α-cristobalite SiO2(101) slab bearing 4.9 single silanols (≡Si-OH) per square nanometer of surface, band of the Hf-N stretch of N bonded to two C and Hf (mixed with the rock of CH3 bonded to N; symmetric N-C stretch of CH3 bonded to N; the higher in wavenumber of 2 such; 2 modes per cell) at the reacting site after the step Al-O-H* + Hf(NMe2)4 → Al-O-Hf(NMe2)3* + HNMe2 (earlier: AlMe3 monomer binds at O-H and loses Me as CH4, then H2O replaces the grafted group's Me with OH, releasing CH4 (twice)), supercell cross-section 1.6 nm² by r²SCAN+rVV10 (remark: such values missed their lab check in r2SCAN+rVV10; the product may have lower forms) → harmonic wavenumber (intensity-weighted mean) 539 cm-1, harmonic wavenumber with D in place of H 478 cm-1